Calculations on TaScBa$_2$O$_6$ in P4/mmm with r2SCAN (remark: doubtful) yield a m$_h$* (harmonic average over directions) of 0.836 mₑ.
Calculations on CdCoS2 in P-4m2 with r2SCAN+SOC (remark: not the ground state) yield a m$_h$* (harmonic average over directions) of 1.043 mₑ, a largest on-site spin moment of 2.531 μB and a largest magnitude of the atomic orbital moment μ$_L$ of 0.091 μB.